β-Si3N4(0001) with 6.0 OH and 6.0 NH per nm², reaction OH* + AcOH → OAc* + H2O (AcOH = acetic acid), 1.50 nm² cell; optB88-vdW//r2SCAN+rVV10 (remark: not checked against measurements; the slab has a lower form); reaction energy to the adsorbed products, relative to the separated reactants: -0.29 eV; E(separated products) − E(separated reactants): -0.11 eV; energy cost of desorbing the volatile by-product: 0.18 eV
P21/c monoclinic phase of Hf0.5Zr0.5O2 with Sb dopants at 18.8% of cation sites and charge-neutralizing O vacancies at 4.69% of sites, zero stress, one Hf13Zr13Sb6O61 special quasirandom structure (SQS); HSE06 on r2SCAN+rVV10 geometries (remark: not checked against measurements); calculated energy gap (counting any defect levels): 2.81 eV
bare NiSi(010), in the setting Pnma, whose b is the shortest axis, O atom (bonded to H and O, and to Si of the surface) of intact adsorbed H2O2, coverage 0.89 per nm²; r2SCAN ΔSCF on r2SCAN+rVV10 geometries (remark: its lab check passed, but had no case like this; the thin slab distorts; the surface is metastable, as it has a lower form; at best metastable, as a reacted form is lower); O 1s core-level binding energy (CLBE, Fermi-level reference, aligned to one measured peak): 533.64 eV
the gas-phase oxidative addition MoCl4 + N2H4 → Mo(NH2)2Cl4; PW6B95-D3(BJ) on a saddle from the learned potential OrbMol-v2 (remark: not checked against measurements; DFT didn't confirm this saddle); relative electronic energy of the singlet TS for step 2 of 2 (separated reactants taken as zero): 62.6 kJ/mol
gaseous NbCl4(NCO), name: tetrachloro(isocyanato)niobium; r2SCAN-D4//ωB97X-D3(BJ) (remark: not checked against measurements); vertical ionization energy: 10.39 eV; adiabatic IE: 9.90 eV; EA_vert: 2.51 eV; EA (adiabatic): 2.91 eV; anion VDE: 3.09 eV
wurtzite AlN (space group P63mc), C on N's site, neutral, 1 unpaired electron, 1e20 defects/cm³, averaged over directions; PBEsol (partly with r2SCAN force constants) + T-matrix and Boltzmann transport (remark: the same calculation in r2SCAN missed its lab check; leaves out scattering by the defect's spin or reorientation; from a small supercell, whose images affect the defect strongly; rough, as a distortion around the defect is nearly unstable; the force constants are rough; sensitive to a small gap between the defect's levels); phonon thermal conductivity at 200 K: 115 W m-1 K-1; phonon thermal conductivity at 400 K: 82.6 W m-1 K-1; phonon thermal conductivity at 600 K: 61.3 W m-1 K-1
aqueous cleavage of the Ge-Ge bond of Ge(GeH3)(OH)2-GeH3 (a cluster model of germanium) by HF with acetic acid, explicit solvation by 3 extra waters, 1 molar etchant in preassociated form, associative channel; B3LYP-D4/C-PCM (remark: this method missed its lab check; ωB97M-V's barriers for Ge and SiGe are far above those from measured etch rates); ΔG at 25 °C from the lower to the upper of the two points defining the ωB97M-V barrier: 135.3 kJ/mol
alpha-Al2O3 (space group R-3c), Sr on Al's site, charge -1, Sr relaxed off the site, no free-carrier scattering, 1e20 defects/cm³; HSE06 (partly with r2SCAN force constants) + T-matrix and Boltzmann transport (remark: the same calculation in r2SCAN missed its lab check on dopants that give free carriers; the defect's scattering is probably a little low); κ_lat perpendicular to c at 300 K: 26.3 W m-1 K-1; phonon thermal conductivity parallel to the c-axis at T = 300 K: 26.9 W m-1 K-1